{"compound": "NaO3Ru", "space_group": "R-3c", "method": "DFT-LDA", "net magnetic moment μ [μB per atom]": 0.0}
{"compound": "La2MnRu3", "space_group": "R-3m", "method": "DFT (PBEsol)", "net magnetic moment μ [μB per atom]": 0.5}
{"compound": "Al5Co2GaTi4", "space_group": "I4/mmm", "method": "DFT (PBEsol)", "net magnetic moment μ [μB per atom]": 0.0}
{"compound": "Pt2Se4Te2V", "space_group": "C2/m", "method": "optPBE-vdW", "net magnetic moment μ [μB per atom]": 0.2}
{"compound": "CaCo2P2", "space_group": "I4/mmm", "method": "PBEsol+SOC", "net magnetic moment μ [μB per atom]": 0.2}
{"compound": "Au2CoCuSn2", "space_group": "Immm", "system": "uniaxial [100] strain of +1.5%, laterally clamped", "method": "HSE06 hybrid DFT", "remark": "not the ground state", "net magnetic moment μ [μB per atom]": 0.3}
{"compound": "Rh2FeGa", "space_group": "P4/mmm", "method": "r2SCAN meta-GGA", "net magnetic moment μ [μB per atom]": 1.1}
{"compound": "HfCo2Au", "space_group": "P4/mmm", "method": "rVV10", "net magnetic moment μ [μB per atom]": 0.2}
{"compound": "Sr2RuCdO6", "space_group": "C2/m", "method": "PBEsol+SOC", "net magnetic moment μ [μB per atom]": 0.2}
{"compound": "CaFeOS", "space_group": "P21", "system": "-2.4% biaxial strain in the (100) plane", "method": "DFT-LDA", "net magnetic moment μ [μB per atom]": 0.0}
{"compound": "F6PbRh", "space_group": "R-3", "method": "DFT (PBEsol)", "net magnetic moment μ [μB per atom]": 0.1}
{"compound": "Fe3Ga", "space_group": "Immm", "system": "uniaxial [010] strain of +1%", "method": "SCAN", "net magnetic moment μ [μB per atom]": 1.9}
{"compound": "L12 CrNi3", "system": "uniaxial [001] strain of -1%", "method": "MS-PBEl", "net magnetic moment μ [μB per atom]": 0.5}
{"compound": "NiO3Si", "space_group": "R-3", "method": "BLYP", "net magnetic moment μ [μB per atom]": 0.4}
{"compound": "Fe2MnTi3", "space_group": "P4/mmm", "method": "r2SCAN meta-GGA", "net magnetic moment μ [μB per atom]": 0.1}
{"compound": "CoP2RhY", "space_group": "I-4m2", "method": "DFT (PBEsol)", "remark": "not the ground state", "net magnetic moment μ [μB per atom]": 0.1}